Compound  System  Method  Remark  Result
amorphous GaZnO_x (Ga/Zn = 2/1)  O atom (bonded to 2 Ga and 1 Zn at 1.84 to 2.09 Å), undefected host, quenched structure no. 4  HSE06 on r2SCAN geometries  such values missed their lab check; a learned potential made the glass  ¹⁷O QCC (C_Q) 5.93 MHz
amorphous In-Ga-Zn oxide (In:Ga:Zn = 1:2:1)  O atom (bonded to 2 In, 1 Ga and 1 Zn; to 2 In and 1 Ga without the defect; 2.64 Å from the defect) at interstitial H (charge -1; as H on metal; nearest metals In at 1.7 Å, Ga at 2.5 Å, Ga at 3.1 Å, Ga at 3.1 Å and In at 3.2 Å)  HSE06 on r2SCAN geometries  such values missed their lab check; a learned potential made the glass; usually not the lowest form at this charge  ¹⁷O QCC (C_Q) 4.10 MHz
amorphous In-Zn oxide (In:Zn = 1:3)  O atom (bonded to 1 In and 3 Zn; 3.86 Å from the defect) at an O vacancy holding one H (charge +1; as H on metal; the missing O was bonded to 3 In and 1 Zn; nearest metals In at 2.0 Å, In at 2.3 Å, Zn at 2.6 Å, In at 2.7 Å and In at 3.6 Å)  LAK on r2SCAN geometries  such values missed their lab check; a learned potential made the glass  ¹⁷O QCC (C_Q) 2.24 MHz
amorphous In-Ga oxide (In:Ga = 2:1)  O atom (bonded to 4 In; 2.94 Å from the defect) at an O vacancy holding one H (charge +1; as H on metal; the missing O was bonded to 4 In; nearest metals In at 2.0 Å, In at 2.2 Å, In at 2.3 Å, In at 2.6 Å and In at 3.6 Å)  LAK on r2SCAN geometries  such values missed their lab check; a learned potential made the glass  ¹⁷O QCC (C_Q) -1.78 MHz
amorphous indium gallium zinc oxide with an atomic ratio of In:Ga:Zn = 3:2:1  O atom (bonded to 2 In and 2 Ga; 3.27 Å from the defect) at interstitial H (charge -1; as a hydroxyl; nearest metals Ga at 2.3 Å, Zn at 2.6 Å, In at 2.7 Å, Ga at 2.7 Å and Ga at 3.0 Å)  LAK on r2SCAN geometries  such values missed their lab check; a learned potential made the glass; it may ionize in a larger cell; metals trap two of the electrons, and in HSE06 such forms are almost never as stable as charge +1  ¹⁷O QCC (C_Q) 2.72 MHz
amorphous indium gallium zinc oxide with an atomic ratio of In:Ga:Zn = 4:1:1  O atom (bonded to 2 In, 1 Ga and 1 Zn; 3.11 Å from the defect) at an O vacancy (charge +2; the missing O was bonded to 2 In and 1 Ga; nearest metals In at 2.0 Å, Ga at 2.1 Å, In at 2.7 Å, Zn at 3.1 Å and Ga at 3.1 Å)  r²SCAN  such values missed their lab check; a learned potential made the glass  ¹⁷O QCC (C_Q) 1.79 MHz; quadrupolar asymmetry parameter ηQ 0.52
amorphous GaZnO_x (Ga/Zn = 1/1)  O atom (bonded to 2 Ga and 1 Zn; 3.62 Å from the defect) at an O vacancy (charge +2; the missing O was bonded to 2 Ga and 2 Zn; nearest metals Ga at 1.8 Å, Ga at 2.0 Å, Zn at 2.1 Å, Zn at 2.6 Å and Zn at 3.4 Å)  r²SCAN  such values missed their lab check; a learned potential made the glass  ¹⁷O QCC (C_Q) 5.62 MHz; quadrupolar asymmetry parameter ηQ 0.37
amorphous In-Ga oxide (In:Ga = 1:5)  O atom (bonded to 3 Ga; 2.92 Å from the defect) at an O vacancy holding one H (charge +1; as H on metal; the missing O was bonded to 3 Ga; nearest metals Ga at 1.7 Å, Ga at 2.1 Å, Ga at 2.2 Å, Ga at 3.4 Å and Ga at 3.6 Å)  r²SCAN  such values missed their lab check; a learned potential made the glass; the structure isn't a minimum in HSE06  ¹⁷O QCC (C_Q) 6.22 MHz; quadrupolar asymmetry parameter ηQ 0.64
amorphous indium gallium zinc oxide with an atomic ratio of In:Ga:Zn = 3:1:1  O atom (bonded to 1 In and 1 Ga; 2.41 Å from the defect) at interstitial H (charge +1; as a hydroxyl; nearest metals In at 2.5 Å, Ga at 2.6 Å, In at 2.7 Å, In at 2.7 Å and In at 2.7 Å)  r²SCAN  such values missed their lab check; a learned potential made the glass  ¹⁷O QCC (C_Q) 4.69 MHz; quadrupolar asymmetry parameter ηQ 0.68
amorphous GaZnO_x (Ga/Zn = 1/2)  O atom (bonded to 1 Ga and 3 Zn; 3.34 Å from the defect) at interstitial H (charge +1; as a hydroxyl; nearest metals Zn at 2.5 Å, Ga at 2.5 Å, Zn at 2.6 Å, Zn at 2.9 Å and Zn at 3.1 Å)  LAK on r2SCAN geometries  such values missed their lab check; a learned potential made the glass  ¹⁷O QCC (C_Q) -2.49 MHz
amorphous GaZnO_x (Ga/Zn = 1/5)  O atom (neighbours Ga at 1.82 Å (which has 4 O), Zn at 1.93 Å (4 O), Zn at 1.96 Å (3 O); 2.5 Å from the defect) at an O vacancy (charge 0; the missing O was bonded to 1 Ga and 3 Zn; nearest metals Zn at 1.5 Å, Zn at 1.6 Å, Zn at 1.6 Å, Ga at 2.6 Å and Zn at 3.2 Å)  HSE06 on r2SCAN geometries  such values missed their lab check; a learned potential made the glass  ¹⁷O QCC (C_Q) -4.58 MHz; quadrupolar asymmetry parameter ηQ 0.72
amorphous indium gallium zinc oxide with an atomic ratio of In:Ga:Zn = 1:3:6  O atom (neighbours Zn at 1.93 Å (which has 4 O), Zn at 2.03 Å (3 O), Zn at 2.03 Å (4 O), Zn at 2.08 Å (5 O); 3.26 Å from the defect) at an O vacancy holding one H (charge -1; as H on metal; the missing O was bonded to 1 In, 1 Ga and 2 Zn; nearest metals Zn at 1.6 Å, Zn at 1.8 Å, Ga at 2.2 Å, In at 2.3 Å and Zn at 2.6 Å)  LAK on r2SCAN geometries  such values missed their lab check; a learned potential made the glass; it may ionize in a larger cell; metals trap two of the electrons, and in HSE06 such forms are almost never as stable as charge +1  ¹⁷O QCC (C_Q) 3.09 MHz; quadrupolar asymmetry parameter ηQ 0.53